We ran transition-state theory on HSE06-D3(BJ)//r2SCAN+rVV10 on the reaction O-[C5H13O2Si]* + Ru(EtCp)(dmpd) → O-Ru(EtCp)* + [C5H13O2Si]dmpd (Ru(EtCp)(dmpd) = (2,4-dimethylpentadienyl)(ethylcyclopentadienyl)ruthenium) at a full inhibitor layer of trimethoxy(propyl)silane (bound by Si(nPr)(OMe)3 + H* → SiC5H13O2* + CH4O; 2.8 per nm²), less one molecule per cell, on amorphous SiO2 with 4.1 OH per nm² (1.45 nm² cell, gas at 10 Pa) (remark: not checked against measurements; a higher saddle may lie on the way; from a constrained structure, not a true saddle; one patch of a glass that a learned potential made; the separated products may be too high; the slab has a lower form; with estimated vibrations) and found that its log10 of the net rate per site in s⁻¹, ignoring competing reactions (150 °C) is -29.3, its log10 of the net rate per site in s⁻¹, ignoring competing reactions (250 °C) is -23.8 and its log10 of the net rate per site in s⁻¹, ignoring competing reactions (350 °C) is -20.3.